Simulation summary

rVV10 gives B2Cl3I3 [No. 6] (remark: without LO-TO splitting) a highest Γ-point phonon frequency of 872 cm⁻¹.
HSE06 predicts that AgNa2Cl3 [No. 71] (remark: without LO-TO splitting) has a highest Γ-point phonon frequency of 177 cm⁻¹.
PET-MAD-S 1.6 (machine-learned potential) gives MgCd2Se3 [P63mc] a mean phonon thermal conductivity κph at a temperature of 300 K of 5.791 W m⁻¹ K⁻¹, a lattice contribution to the thermal conductivity normal to the c axis at 300 K of 6.214 W m⁻¹ K⁻¹, a c-axis κ_lat at 300 K of 4.946 W m⁻¹ K⁻¹ and an isotropic average of the lattice thermal conductivity tensor at 300 K in the absence of isotopic disorder of 5.977 W m⁻¹ K⁻¹.
PET-OMat-S (machine-learned potential) gives ZnNiLaGe [No. 160] an average volume per atom of 19.9 Å³ per atom.
r²SCAN+rVV10 predicts that PbCoFeMo [No. 216] (using the CrFeCoPb cell parameters) has a magnetization M of 0.75 μB/atom.
r2SCAN predicts that Hg4Cd2Se5S [No. 8] has a mean S–neighbor distance (4 nearest neighbors) of 2.566 Å and a mean Se–neighbor distance (4 nearest neighbors) of 2.670 Å.
PET-MAD-S 1.6 (machine-learned potential) gives Ga4AlP3Sb2 [R3m] an average volume per atom of 23.6 Å³ per atom.
LDA gives MoWV2Si4 [No. 25] (remark: doubtful: it includes the strain energy of another functional's geometry) an E_f of -0.29 eV/atom.
LDA predicts that Ga4PAs2Sb [No. 121] (remark: doubtful: it includes the strain energy of another functional's geometry) has an E_f of -0.27 eV/atom.
LDA gives HgMgS2 [No. 166] a theoretical Eg of 1.39 eV.
r2SCAN predicts that NbHfC2 [No. 59] has an E_f of -0.93 eV/atom.
HSE06 gives TiNbAgAl5 [P4/mmm] (remark: doubtful: it includes the strain energy of another functional's geometry) an E_f of -0.22 eV/atom.
mBEEF predicts that TaNb5 [Cmmm] has a mean density of states in a window of roughly ±0.2 eV centred on EF of 1.415 states/eV per atom.
PET-MAD-S 1.6 (machine-learned potential) gives B4N2PAs [No. 160] (-1.5% uniaxial strain parallel to [0001]) a total energy per atom referenced to zero strain of 3.764 meV per atom and a uniaxial stress (+ tensile, − compressive) of -8.852 GPa.
SG4 gives Rb2I2BrCl3 [No. 160] an average volume per atom of 34.8 Å³ per atom.
revPBE0 predicts that Ca2OTe [No. 129] has a theoretical Eg (direct) of 3.535 eV.